DFT (r2SCAN) predicts that C2Fe2V3 (I4/mmm) has a magnetic moment of 0.4 μB per atom.

DFT (r2SCAN) gives Sr4Y4(P2Se6)Se8 (P-1) a magnetic moment of 0.0 μB per atom.